Relaxed structures from a DFT study of a Si vacancy near the interface of HfSiO4 on Si(001)

They can include metastable forms and reference structures, such as a clean host or a free molecule. Learned potentials proposed many of the starting structures, and made any amorphous part.

A periodic cell (H4Hf19O88Si122, charge +1, net moment 1 μB), relaxed in r2SCAN:
233
Lattice="10.8885 0 0 0 10.8885 0 -1.2979 0.0441 32.6726" pbc="T T T"
O 1.225 3.953 0.086
O 3.607 6.839 0.082
O 9.26 1.447 0.16
Si 4.839 5.795 0.43
Si 5.637 10.263 0.435
Si 0.269 5.242 0.453
Si 8.116 2.523 0.628
Si 7.455 8.674 0.634
Si 10.365 0.364 0.695
Si 2.56 7.949 0.716
Si 2.311 2.921 0.778
Si 9.342 4.205 1.725
Si 6.482 1.262 1.754
Si 6.46 6.899 1.795
Si 3.854 9.549 1.848
Si 3.856 4.212 1.946
Si 9.203 9.596 1.911
Si 1.067 1.428 2.045
Si 1.116 6.755 2.062
Si 5.204 2.709 3.145
Si 7.9 5.511 3.076
Si 2.488 0.008 3.234
Si 10.584 8.19 3.241
Si 7.846 0.059 3.281
Si 10.595 2.865 3.275
Si 5.126 8.176 3.282
Si 2.505 5.496 3.428
Si 6.576 4.105 4.484
Si 3.821 1.395 4.577
Si 9.228 1.45 4.585
Si 9.203 6.831 4.559
Si 1.124 9.55 4.607
Si 6.491 9.546 4.63
Si 1.091 4.12 4.681
Si 3.836 6.918 4.766
Si 10.603 0.044 5.893
Si 7.893 2.795 5.938
Si 5.213 5.428 5.923
Si 10.582 5.499 5.947
Si 7.875 8.184 5.948
Si 5.188 0.081 5.958
Si 2.452 2.717 5.964
Si 2.432 8.264 6.11
Si 1.108 1.319 7.29
Si 6.545 1.414 7.289
Si 3.828 4.091 7.287
Si 9.255 4.12 7.311
Si 1.056 6.838 7.325
Si 6.523 6.812 7.3
Si 9.261 9.555 7.267
Si 7.892 0.017 8.614
Si 5.173 2.736 8.649
Si 2.436 5.445 8.622
Si 2.473 10.778 8.592
Si -0.269 2.715 8.675
Si 7.885 5.448 8.722
Si 5.172 8.123 8.717
Si -0.309 8.186 8.659
Si 3.829 1.314 9.938
Si 9.223 1.356 10.007
Si 1.109 4.088 10.002
Si 6.504 4.077 10.05
Si 3.746 6.804 10.022
Si 9.244 6.836 10.035
Si 1.091 9.494 10.006
Si 6.528 9.561 9.991
Si 2.493 2.719 11.327
Si -0.297 10.881 11.34
Si 5.178 0.02 11.365
Si 7.853 2.685 11.403
Si -0.254 5.464 11.354
Si 5.148 5.456 11.391
Si 2.414 8.149 11.426
Si 7.87 8.166 11.398
Si 1.107 1.357 12.608
Si 9.244 4.1 12.645
Si 3.829 9.539 12.702
Si 6.485 1.34 12.823
Si 3.824 4.083 12.781
Si 1.062 6.78 12.808
Si 6.484 6.821 12.753
Si 9.232 9.542 12.759
Si -0.23 2.738 13.911
Si 2.44 0.025 13.991
Si 7.852 5.386 14.029
Si -0.331 8.151 14.14
Si 5.161 8.231 14.134
Si 5.153 2.73 14.219
Si 2.466 5.442 14.176
Si 7.849 10.846 14.181
Si 9.311 1.429 15.268
Si 1.053 4.018 15.401
Si 9.083 6.808 15.418
Si 1.144 9.542 15.375
Si 3.667 1.368 15.488
Si 3.848 6.848 15.531
Si 6.6 4.059 15.558
Si 6.524 9.48 15.667
Si -0.14 0.169 16.58
Si -0.496 5.29 16.571
Si 5.618 5.858 16.7
Si 8.36 2.947 16.781
Si 2.726 8.512 16.811
Si 4.896 10.776 16.809
Si 2.005 2.423 16.874
Si 7.318 7.528 16.881
O 9.361 4.186 17.221
O 0.893 1.247 17.326
O 3.847 9.623 17.483
H 9.971 10.313 17.6
O 0.32 6.171 17.656
O 5.351 0.8 18.097
O 8.208 2.022 18.082
H 5.24 5.495 18.088
O 2.053 8.211 18.267
O 2.358 2.959 18.355
O 7.626 7.525 18.488
Hf 0.573 7.157 19.306
O 3.144 0.631 19.603
Si 4.777 0.989 19.596
O -0.318 0.439 19.825
O 9.903 8.555 19.762
Hf 3.186 9.412 19.915
Hf 8.833 1.709 19.951
Hf 1.513 2.093 19.991
O 9.805 5.876 19.995
O -0.119 3.254 20.14
O 4.151 7.725 20.05
O 5.084 2.439 20.213
O 4.336 5.04 20.238
O 7.498 0.38 20.293
O 1.946 6.243 20.304
O 1.259 9.196 20.344
O 8.317 3.627 20.43
Hf 8.233 7.282 20.364
Si -0.239 9.832 20.503
O 5.191 10.529 20.468
Si 9.705 4.38 20.712
Si 3.518 6.367 20.714
Si 4.245 3.614 20.999
O 2.702 3.168 21.086
O 7.589 8.98 21.268
Si 6.613 10.356 21.439
O 7.039 6.217 21.651
O 1.384 0.94 21.879
O 9.327 1.652 22.095
O 3.164 9.754 22.051
O -0.636 9.899 22.064
O 9.946 4.724 22.287
O 3.624 6.584 22.292
O 9.29 7.354 22.336
O 4.903 3.874 22.491
O 6.907 0.566 22.648
O 5.729 9.239 22.607
Si 2.662 0.29 22.714
O 3.832 1.347 22.912
Si 8.016 1.663 23.115
Si 9.659 6.03 23.215
Hf 7.343 7.998 23.196
Hf -0.189 0.387 23.311
Hf 6.553 5.031 23.325
Hf 4.132 8.182 23.336
O 7.341 3.108 23.362
O 5.734 6.958 23.903
O 8.247 5.901 24.049
O 2.081 7.99 24.019
O 1.845 10.896 24.098
Hf 4.565 2.678 24.194
O 0.046 6.178 24.171
O 8.902 0.99 24.344
O 7.838 9.137 24.658
Si 1.342 6.813 24.877
O 5.671 1.307 25.017
O -0.238 10.016 24.953
O 5.62 4.377 25.162
O 2.445 5.662 25.208
O 3.967 9.212 25.174
O 3.009 3.109 25.33
Hf 1.737 9.43 25.721
Hf 8.858 10.318 25.795
Si 2.528 4.387 26.206
O 0.962 7.674 26.198
Si 5.907 1.099 26.58
Si 4.528 9.273 26.697
O 7.443 0.674 26.915
O -1.056 1.179 26.946
O 1.068 4.279 26.93
O 5.66 8.176 27.072
O 5.048 10.74 27.09
Hf 5.713 4.425 27.203
O 1.209 10.633 27.215
O 5.636 2.497 27.311
O 3.588 4.608 27.447
O 8.983 9.171 27.403
O 3.165 9.094 27.539
O 7.628 4.727 27.733
Si 0.211 0.781 27.814
O 1.131 2.019 28.401
O 5.19 6.145 28.641
Si 5.806 7.651 28.625
Hf 8.407 1.102 28.671
Hf 0.602 4.102 28.776
O 9.572 3.22 28.88
Si 8.474 8.895 28.903
Si 8.649 4.612 28.981
O 7.389 7.679 29.004
O 3.523 0.841 29.08
O -0.919 5.624 29.061
O -0.588 0.306 29.18
O 7.842 10.272 29.463
Si 2.301 1.703 29.593
O 5.253 3.809 29.553
O 1.626 5.729 29.636
O 4.914 8.561 29.601
Hf 3.685 5.047 29.693
Hf 3.354 9.769 29.652
O 7.185 2.079 29.794
O -1.084 8.518 29.822
O 2.407 3.318 29.896
O 1.612 8.788 29.926
O 7.729 4.563 30.328
Si 6.557 3.408 30.427
Hf 0.183 7.028 30.382
O 1.554 0.705 30.643
Hf 0.194 10.117 30.739
O 3.98 5.391 31.595
O 3.849 10.262 31.566
O -0.933 6.113 31.727
H 6.593 8.305 31.945
O 6.126 3.207 31.967
O 0.409 8.439 32.059
O -1.051 10.784 32.055
H 1.771 2.285 32.379

A periodic cell (H4Hf19O88Si122, charge +1, net moment 1 μB), relaxed in r2SCAN:
233
Lattice="10.8885 0 0 0 10.8885 0 -1.2979 0.0441 32.6726" pbc="T T T"
O 1.206 3.961 0.085
O 3.607 6.845 0.1
O 9.254 1.46 0.166
Si 4.836 5.796 0.444
Si 0.256 5.252 0.465
Si 5.627 10.267 0.45
Si 8.11 2.532 0.646
Si 7.439 8.678 0.637
Si 10.362 0.386 0.717
Si 2.556 7.952 0.735
Si 2.282 2.909 0.764
Si 6.484 1.263 1.772
Si 9.333 4.215 1.752
Si 6.458 6.903 1.814
Si 3.849 4.177 1.915
Si 3.85 9.556 1.872
Si 9.197 9.598 1.895
Si 1.042 1.464 2.086
Si 1.109 6.752 2.073
Si 7.897 5.522 3.109
Si 2.467 0.025 3.241
Si 5.196 2.71 3.157
Si 10.565 8.2 3.234
Si 7.864 0.057 3.288
Si 10.582 2.905 3.333
Si 5.134 8.181 3.307
Si 2.513 5.459 3.399
Si 6.565 4.114 4.504
Si 3.806 1.412 4.581
Si 9.229 1.454 4.617
Si 9.205 6.851 4.592
Si 1.083 9.552 4.58
Si 6.524 9.565 4.646
Si 1.085 4.174 4.74
Si 3.819 6.859 4.719
Si 10.617 0.052 5.932
Si 5.218 5.453 5.949
Si 5.146 0.056 5.962
Si 2.447 2.733 5.991
Si 7.881 2.801 5.961
Si 10.585 5.58 6.043
Si 2.415 8.231 6.012
Si 7.891 8.193 6.002
Si 1.075 1.365 7.347
Si 6.504 1.431 7.293
Si 3.814 4.122 7.301
Si 9.246 4.141 7.344
Si 3.791 9.58 7.35
Si 9.278 9.594 7.339
Si 6.54 6.816 7.35
Si 1.048 6.98 7.455
Si 7.845 0.037 8.625
Si 2.418 5.475 8.642
Si 2.471 0.062 8.71
Si -0.291 2.741 8.682
Si 5.171 2.78 8.665
Si 7.904 5.482 8.722
Si 5.158 8.191 8.683
Si -0.279 8.386 8.902
Si 9.227 1.328 9.994
Si 3.837 1.415 10.023
Si 1.096 4.104 10.02
Si 6.527 4.098 10.048
Si 3.768 6.816 10.005
Si 6.54 9.544 10.031
Si 9.252 6.873 10.071
Si -0.298 10.672 11.179
Si 5.177 0.027 11.365
Si 2.468 2.746 11.371
Si 7.849 2.666 11.421
Si 5.127 5.442 11.427
Si -0.277 5.459 11.362
Si 7.844 8.157 11.432
Si 2.47 8.069 11.491
Si 1.081 1.231 12.493
Si 9.238 4.077 12.654
Si 9.239 9.511 12.749
Si 3.815 9.553 12.694
Si 6.476 1.328 12.834
Si 3.804 4.081 12.816
Si 1.029 6.769 12.817
Si 6.471 6.797 12.777
Si -0.247 2.645 13.851
Si 2.413 10.9 13.984
Si 7.847 5.363 14.051
Si 5.136 8.2 14.141
Si 5.139 2.713 14.237
Si 2.458 5.433 14.198
Si -0.345 8.143 14.161
Si 7.848 10.831 14.175
Si 9.301 1.404 15.268
Si 1.023 3.962 15.355
Si 9.078 6.789 15.437
Si 1.135 9.528 15.38
Si 3.645 1.35 15.486
Si 6.587 4.04 15.575
Si 3.824 6.837 15.551
Si 6.51 9.469 15.659
Si -0.153 0.148 16.587
Si -0.501 5.253 16.567
Si 5.605 5.843 16.709
Si 8.351 2.924 16.787
Si 2.714 8.506 16.822
Si 4.882 10.765 16.811
Si 1.987 2.404 16.873
Si 7.305 7.517 16.886
O 9.353 4.16 17.229
O 0.878 1.23 17.33
O 3.84 9.609 17.489
H 9.961 10.289 17.606
O 0.347 6.106 17.653
O 5.337 0.793 18.095
O 8.207 1.99 18.08
H 5.221 5.493 18.098
O 2.337 2.952 18.349
O 2.03 8.204 18.27
O 7.607 7.525 18.493
Hf 0.564 7.127 19.296
O 3.133 0.624 19.603
Si 4.767 0.981 19.597
O -0.326 0.421 19.829
O 9.901 8.536 19.76
Hf 3.175 9.406 19.934
Hf 8.827 1.691 19.957
Hf 1.504 2.083 19.996
O 9.789 5.862 19.986
O 4.135 7.716 20.049
O -0.129 3.242 20.144
O 5.074 2.431 20.214
O 4.326 5.033 20.244
O 7.486 0.369 20.296
O 1.934 6.231 20.308
O 8.306 3.61 20.425
Hf 8.222 7.274 20.37
O 1.253 9.18 20.359
Si -0.246 9.813 20.508
O 5.18 10.523 20.471
Si 9.691 4.367 20.71
Si 3.507 6.359 20.72
Si 4.238 3.607 21.004
O 2.695 3.16 21.085
O 7.581 8.974 21.272
Si 6.602 10.348 21.445
O 7.03 6.208 21.653
O 1.374 0.932 21.885
O 9.318 1.64 22.097
O 3.158 9.752 22.061
O -0.648 9.886 22.068
O 9.933 4.717 22.283
O 3.613 6.581 22.297
O 9.282 7.345 22.334
O 4.895 3.867 22.497
O 5.721 9.233 22.61
Si 2.651 0.288 22.725
O 6.896 0.561 22.651
O 3.818 1.346 22.923
Si 8.008 1.657 23.119
Si 9.651 6.022 23.214
Hf 7.338 7.993 23.203
Hf -0.201 0.374 23.318
Hf 6.546 5.023 23.333
Hf 4.125 8.177 23.347
O 7.34 3.106 23.361
O 5.727 6.954 23.908
O 2.073 7.989 24.024
O 8.241 5.898 24.052
O 1.832 10.892 24.108
Hf 4.55 2.68 24.205
O 0.041 6.173 24.166
O 8.893 0.984 24.349
O 7.833 9.134 24.663
Si 1.333 6.811 24.879
O 5.667 1.315 25.022
O -0.25 10.01 24.962
O 5.612 4.375 25.167
O 2.437 5.66 25.212
O 3.959 9.207 25.179
O 2.995 3.109 25.342
Hf 1.728 9.425 25.737
Hf 8.848 10.316 25.808
Si 2.518 4.391 26.216
O 0.949 7.668 26.2
Si 5.9 1.103 26.585
Si 4.517 9.274 26.704
O 7.434 0.676 26.924
O 1.059 4.289 26.942
O -1.067 1.177 26.955
O 5.648 8.178 27.082
O 5.04 10.742 27.086
Hf 5.704 4.428 27.215
O 1.185 10.623 27.23
O 5.629 2.5 27.317
O 8.969 9.172 27.418
O 3.582 4.613 27.453
O 3.15 9.102 27.54
O 7.618 4.733 27.741
Si 0.197 0.782 27.826
O 1.126 2.021 28.397
Si 5.791 7.659 28.639
Hf 8.395 1.111 28.683
O 5.178 6.151 28.654
Hf 0.594 4.105 28.787
O 9.563 3.224 28.887
Si 8.461 8.901 28.92
Si 8.642 4.618 28.989
O 7.374 7.688 29.021
O 3.533 0.849 29.068
O -0.926 5.629 29.069
O -0.602 0.32 29.198
O 7.831 10.281 29.477
Si 2.305 1.704 29.579
O 5.247 3.815 29.562
O 4.894 8.572 29.606
Hf 3.677 5.053 29.707
O 1.616 5.729 29.652
Hf 3.337 9.784 29.67
O 7.176 2.087 29.808
O -1.098 8.527 29.842
O 2.402 3.317 29.898
O 1.6 8.785 29.936
O 7.722 4.571 30.336
Si 6.55 3.417 30.441
Hf 0.174 7.033 30.397
O 1.572 0.681 30.614
Hf 0.186 10.119 30.752
O 3.977 5.403 31.603
O 3.84 10.273 31.579
O -0.949 6.123 31.737
H 6.567 8.306 31.945
O 6.123 3.222 31.983
O 0.407 8.445 32.076
O -1.012 10.829 32.09
H 1.681 2.231 32.353

A periodic cell (H4Hf19O88Si122, charge +1, net moment 1 μB), relaxed in r2SCAN:
233
Lattice="10.8885 0 0 0 10.8885 0 -1.2979 0.0441 32.6726" pbc="T T T"
O 1.214 3.937 0.077
O 3.603 6.82 0.092
O 9.25 1.429 0.157
Si 4.833 5.773 0.433
Si 5.627 10.246 0.439
Si 0.259 5.225 0.453
Si 8.108 2.504 0.634
Si 7.436 8.654 0.626
Si 10.351 0.343 0.694
Si 2.55 7.926 0.722
Si 2.294 2.891 0.755
Si 9.336 4.182 1.736
Si 6.487 1.241 1.773
Si 6.455 6.878 1.797
Si 3.841 9.534 1.849
Si 3.851 4.165 1.92
Si 9.18 9.571 1.901
Si 1.052 1.411 2.039
Si 1.109 6.72 2.07
Si 7.894 5.492 3.088
Si 5.2 2.693 3.152
Si 10.558 8.168 3.222
Si 2.472 10.886 3.228
Si 7.85 0.03 3.304
Si 10.592 2.838 3.288
Si 5.118 8.162 3.279
Si 2.509 5.433 3.413
Si 6.57 4.093 4.498
Si 3.814 1.388 4.569
Si 9.241 1.431 4.614
Si 9.192 6.814 4.567
Si 1.081 9.524 4.559
Si 6.479 9.531 4.641
Si 1.081 4.08 4.704
Si 3.828 6.855 4.718
Si 10.633 0.009 5.938
Si 5.22 5.439 5.943
Si 5.121 0.051 5.995
Si 2.475 2.682 6.013
Si 7.888 2.771 5.954
Si 10.579 5.48 5.961
Si 2.4 8.229 6.017
Si 7.857 8.17 5.964
Si 6.533 1.403 7.301
Si 3.833 4.106 7.299
Si 9.251 4.104 7.33
Si 1.05 6.826 7.319
Si 6.525 6.811 7.342
Si 9.241 9.547 7.277
Si 1.1 1.322 7.354
Si 3.753 9.597 7.377
Si 7.887 0.018 8.635
Si 2.447 5.468 8.634
Si -0.305 8.192 8.646
Si -0.256 2.712 8.716
Si 5.194 2.766 8.654
Si 7.897 5.461 8.734
Si 5.129 8.207 8.721
Si 3.86 1.421 9.974
Si 9.21 1.368 10.028
Si 1.116 4.117 10.02
Si 3.77 6.811 10.043
Si 9.257 6.85 10.049
Si 1.049 9.518 9.976
Si 6.553 9.554 10.033
Si 6.518 4.101 10.07
Si 5.167 0.034 11.349
Si 2.5 2.756 11.346
Si -0.285 10.9 11.334
Si 7.849 2.704 11.416
Si -0.247 5.49 11.363
Si 5.144 5.472 11.405
Si 2.426 8.201 11.383
Si 7.893 8.19 11.416
Si 1.115 1.376 12.611
Si 9.25 4.119 12.654
Si 3.826 9.567 12.701
Si 6.476 1.361 12.825
Si 3.834 4.113 12.807
Si 1.069 6.824 12.795
Si 6.496 6.835 12.761
Si 9.25 9.557 12.774
Si -0.223 2.757 13.911
Si 2.443 0.045 13.997
Si 7.856 5.403 14.037
Si 5.166 8.252 14.127
Si 5.151 2.747 14.232
Si 2.472 5.483 14.176
Si -0.318 8.177 14.151
Si 7.85 10.865 14.179
Si 9.312 1.453 15.267
Si 1.057 4.045 15.397
Si 9.089 6.828 15.421
Si 1.151 9.565 15.388
Si 3.667 1.385 15.498
Si 3.854 6.878 15.534
Si 6.605 4.077 15.567
Si 6.524 9.501 15.667
Si -0.14 0.194 16.582
Si -0.494 5.309 16.573
Si 5.622 5.88 16.701
Si 8.364 2.966 16.786
Si 2.734 8.533 16.818
Si 4.899 10.795 16.815
Si 2.006 2.449 16.877
Si 7.322 7.549 16.88
O 9.366 4.205 17.228
O 0.887 1.278 17.329
O 3.854 9.641 17.497
H 9.969 10.338 17.602
O 0.327 6.187 17.659
O 5.354 0.82 18.102
O 8.215 2.036 18.084
H 5.239 5.524 18.089
O 2.06 8.224 18.274
O 2.36 2.98 18.36
O 7.627 7.544 18.489
Hf 0.575 7.17 19.309
O 3.143 0.646 19.607
Si 4.776 1.003 19.6
O -0.318 0.452 19.829
O 9.903 8.568 19.765
Hf 3.187 9.423 19.914
Hf 8.832 1.722 19.954
Hf 1.512 2.106 19.991
O 9.804 5.889 19.996
O -0.121 3.265 20.143
O 4.15 7.738 20.064
O 5.083 2.451 20.22
O 4.334 5.052 20.242
O 7.498 0.392 20.296
O 1.944 6.255 20.309
O 1.259 9.208 20.346
O 8.316 3.639 20.433
Hf 8.233 7.294 20.364
Si -0.24 9.844 20.505
O 5.19 10.541 20.469
Si 9.704 4.392 20.713
Si 3.516 6.377 20.721
Si 4.242 3.626 21.003
O 2.699 3.179 21.09
O 7.587 8.991 21.268
Si 6.611 10.366 21.44
O 7.038 6.227 21.652
O 1.38 0.952 21.884
O 9.325 1.663 22.1
O 3.161 9.764 22.054
O -0.638 9.91 22.067
O 9.945 4.735 22.288
O 3.619 6.588 22.3
O 9.287 7.364 22.339
O 4.899 3.885 22.496
O 5.726 9.247 22.607
Si 2.658 0.3 22.716
O 6.904 0.575 22.65
O 3.829 1.355 22.916
Si 8.012 1.672 23.119
Si 9.655 6.039 23.217
Hf 7.339 8.006 23.195
Hf -0.192 0.398 23.314
Hf 6.55 5.041 23.325
Hf 4.128 8.191 23.335
O 7.334 3.116 23.365
O 5.73 6.967 23.903
O 2.075 7.995 24.021
O 8.243 5.909 24.051
O 1.842 10.904 24.102
Hf 4.566 2.685 24.195
O 0.04 6.185 24.177
O 8.897 0.996 24.349
O 7.833 9.144 24.661
Si 1.338 6.818 24.881
O 5.671 1.313 25.018
O -0.241 10.023 24.956
O 5.618 4.385 25.166
O 2.438 5.665 25.215
O 3.96 9.212 25.177
O 3.008 3.113 25.331
Hf 1.731 9.434 25.722
Hf 8.854 10.323 25.797
Si 2.522 4.388 26.209
O 0.958 7.679 26.201
Si 5.903 1.102 26.581
Si 4.523 9.272 26.7
O 7.437 0.677 26.92
O 1.063 4.274 26.934
O -1.062 1.176 26.954
O 5.652 8.173 27.077
O 5.046 10.74 27.086
Hf 5.708 4.425 27.204
O 1.198 10.62 27.229
O 5.627 2.498 27.312
O 8.974 9.173 27.407
O 3.582 4.607 27.452
O 3.161 9.096 27.545
O 7.622 4.721 27.739
Si 0.202 0.773 27.823
O 1.126 2.011 28.403
O 5.184 6.141 28.647
Si 5.797 7.648 28.63
Hf 8.398 1.097 28.678
Hf 0.596 4.092 28.779
O 9.564 3.211 28.888
Si 8.466 8.891 28.904
Si 8.641 4.603 28.988
O 7.381 7.675 29.007
O 3.527 0.836 29.077
O -0.927 5.615 29.065
O -0.598 0.302 29.19
O 7.834 10.266 29.47
Si 2.301 1.693 29.588
O 5.245 3.803 29.561
O 1.616 5.717 29.644
O 4.904 8.558 29.607
Hf 3.679 5.04 29.694
Hf 3.344 9.765 29.655
O 7.175 2.071 29.802
O -1.091 8.509 29.823
O 2.402 3.307 29.899
O 1.605 8.771 29.934
O 7.721 4.554 30.335
Si 6.549 3.401 30.435
Hf 0.17 7.013 30.385
O 1.558 0.679 30.628
Hf 0.188 10.099 30.738
O 3.977 5.383 31.596
O 3.845 10.263 31.57
O -0.951 6.099 31.73
H 6.577 8.289 31.937
O 6.119 3.198 31.976
O 0.4 8.417 32.068
O -1.055 10.764 32.061
H 1.725 2.24 32.348

A periodic cell (H4Hf19O88Si122, charge +2), relaxed in r2SCAN:
233
Lattice="10.8885 0 0 0 10.8885 0 -1.2979 0.0441 32.6726" pbc="T T T"
O 1.234 3.956 0.079
O 3.624 6.834 0.102
O 9.261 1.444 0.159
Si 0.27 5.242 0.435
Si 4.856 5.786 0.413
Si 5.639 10.257 0.411
Si 8.123 2.526 0.621
Si 7.466 8.673 0.617
Si 10.364 0.363 0.696
Si 2.563 7.943 0.7
Si 2.313 2.92 0.766
Si 6.48 1.256 1.738
Si 9.354 4.2 1.723
Si 6.485 6.883 1.768
Si 3.858 9.547 1.825
Si 3.86 4.208 1.935
Si 9.194 9.595 1.919
Si 1.063 1.436 2.037
Si 1.118 6.755 2.05
Si 5.222 2.716 3.126
Si 7.916 5.506 3.072
Si 2.486 0.004 3.199
Si 5.131 8.154 3.233
Si 10.585 8.182 3.234
Si 7.842 0.08 3.279
Si 10.599 2.867 3.279
Si 2.497 5.487 3.412
Si 3.788 1.409 4.543
Si 6.588 4.1 4.481
Si 9.237 1.445 4.593
Si 9.218 6.822 4.562
Si 6.51 9.477 4.601
Si 1.125 9.564 4.585
Si 1.097 4.119 4.686
Si 3.871 6.889 4.732
Si 5.294 0.156 5.796
Si 10.613 0.041 5.9
Si 7.899 2.792 5.937
Si 5.231 5.419 5.926
Si 2.455 2.722 5.978
Si 10.601 5.506 5.956
Si 2.444 8.231 6.017
Si 7.894 8.165 5.963
Si 1.106 1.327 7.302
Si 6.548 1.403 7.319
Si 3.837 4.094 7.288
Si 9.261 4.125 7.324
Si 6.527 6.806 7.315
Si 1.086 6.853 7.339
Si 9.271 9.552 7.27
Si 2.452 5.447 8.632
Si 7.902 10.89 8.628
Si -0.27 2.721 8.684
Si 5.17 2.742 8.66
Si 7.892 5.45 8.731
Si 5.171 8.126 8.712
Si -0.297 8.192 8.666
Si 2.447 10.832 8.653
Si 3.837 1.331 9.971
Si 9.226 1.359 10.013
Si 1.112 4.093 10.007
Si 3.758 6.807 10.031
Si 9.254 6.837 10.04
Si 1.092 9.495 10.028
Si 6.527 9.554 9.999
Si 6.514 4.077 10.058
Si 2.491 2.735 11.347
Si 5.184 0.018 11.378
Si 7.857 2.684 11.413
Si -0.248 5.467 11.363
Si 5.156 5.456 11.4
Si 2.423 8.149 11.436
Si 7.876 8.164 11.404
Si -0.299 10.887 11.355
Si 1.11 1.36 12.618
Si 9.249 4.101 12.652
Si 3.834 9.54 12.712
Si 6.489 1.343 12.832
Si 3.829 4.092 12.795
Si 1.067 6.781 12.815
Si 6.49 6.822 12.76
Si 9.232 9.543 12.766
Si -0.228 2.741 13.922
Si 2.443 0.027 14
Si 7.856 5.385 14.037
Si -0.33 8.15 14.145
Si 5.166 8.23 14.142
Si 5.155 2.733 14.227
Si 2.469 5.447 14.188
Si 7.85 10.848 14.188
Si 9.311 1.431 15.273
Si 1.056 4.021 15.408
Si 9.084 6.81 15.421
Si 1.143 9.542 15.376
Si 3.669 1.372 15.492
Si 3.85 6.852 15.541
Si 6.602 4.061 15.565
Si 6.527 9.481 15.672
Si -0.142 0.167 16.583
Si -0.494 5.295 16.579
Si 5.619 5.858 16.707
Si 8.361 2.948 16.789
Si 2.724 8.516 16.819
Si 4.898 10.779 16.814
Si 2.005 2.423 16.882
Si 7.32 7.53 16.886
O 9.362 4.189 17.221
O 0.893 1.246 17.316
O 3.848 9.625 17.471
H 9.97 10.31 17.602
O 0.322 6.182 17.654
O 5.35 0.801 18.099
O 8.207 2.019 18.082
H 5.241 5.491 18.094
O 2.046 8.22 18.269
O 2.354 2.959 18.359
O 7.627 7.528 18.488
Hf 0.569 7.162 19.314
O 3.139 0.632 19.602
Si 4.773 0.99 19.599
O -0.323 0.441 19.827
O 9.896 8.559 19.764
Hf 3.182 9.416 19.938
Hf 8.828 1.709 19.96
Hf 1.51 2.098 20.005
O 9.803 5.879 19.994
O 4.147 7.729 20.045
O -0.121 3.256 20.143
O 5.079 2.441 20.211
O 4.334 5.043 20.232
O 7.49 0.383 20.297
O 1.944 6.246 20.302
O 8.314 3.629 20.428
Hf 8.231 7.284 20.37
O 1.251 9.192 20.352
Si -0.246 9.834 20.508
O 5.184 10.531 20.472
Si 9.702 4.383 20.713
Si 3.517 6.37 20.711
Si 4.244 3.62 20.996
O 2.701 3.174 21.091
O 7.583 8.982 21.27
Si 6.606 10.356 21.443
O 7.035 6.218 21.65
O 1.38 0.942 21.882
O 9.32 1.654 22.098
O 3.156 9.754 22.058
O -0.643 9.903 22.069
O 9.942 4.726 22.287
O 3.622 6.586 22.289
O 9.286 7.355 22.336
O 4.902 3.878 22.488
O 5.722 9.236 22.608
Si 2.657 0.292 22.719
O 6.901 0.564 22.653
O 3.829 1.345 22.909
Si 8.008 1.663 23.119
Si 9.655 6.031 23.216
Hf 7.339 7.997 23.198
Hf -0.196 0.392 23.314
Hf 6.551 5.033 23.32
Hf 4.13 8.178 23.341
O 7.33 3.106 23.365
O 5.729 6.956 23.906
O 8.242 5.904 24.049
O 2.075 7.99 24.021
O 1.838 10.902 24.103
Hf 4.565 2.677 24.185
O 0.039 6.179 24.176
O 8.896 0.99 24.348
O 7.828 9.137 24.662
Si 1.338 6.812 24.879
O 5.665 1.307 25.019
O -0.243 10.017 24.957
O 5.615 4.378 25.159
O 2.442 5.662 25.209
O 3.958 9.215 25.176
O 3.01 3.107 25.325
Hf 1.723 9.43 25.718
Hf 8.849 10.318 25.793
Si 2.524 4.383 26.199
O 0.96 7.672 26.201
Si 5.899 1.1 26.581
Si 4.526 9.275 26.694
O 7.434 0.669 26.916
O -1.064 1.176 26.949
O 1.064 4.271 26.923
O 5.658 8.179 27.073
O 5.038 10.743 27.094
Hf 5.711 4.425 27.188
O 1.198 10.616 27.233
O 5.638 2.498 27.316
O 3.582 4.601 27.447
O 8.973 9.174 27.407
O 3.166 9.089 27.544
O 7.622 4.73 27.727
Si 0.201 0.774 27.815
O 1.122 2.013 28.4
O 5.186 6.139 28.634
Si 5.8 7.647 28.623
Hf 8.395 1.102 28.668
Hf 0.595 4.096 28.765
O 9.564 3.223 28.878
Si 8.461 8.898 28.902
Si 8.641 4.614 28.975
O 7.381 7.679 29.01
O 3.511 0.836 29.083
O -0.926 5.627 29.055
O -0.601 0.31 29.188
O 7.83 10.274 29.469
Si 2.289 1.699 29.593
O 5.243 3.803 29.56
O 1.619 5.727 29.628
O 4.903 8.549 29.607
Hf 3.344 9.758 29.622
Hf 3.679 5.04 29.67
O 7.183 2.077 29.809
O -1.096 8.521 29.822
O 2.396 3.315 29.895
O 1.596 8.786 29.914
O 7.723 4.567 30.325
Si 6.553 3.411 30.424
Hf 0.17 7.023 30.352
O 1.54 0.707 30.649
Hf 0.188 10.113 30.728
O 3.98 5.382 31.583
O 3.847 10.259 31.554
O -0.943 6.115 31.72
H 6.634 8.319 31.935
O 6.128 3.217 31.973
O 0.417 8.424 32.049
O -1.051 10.749 32.079
H 1.778 2.271 32.379
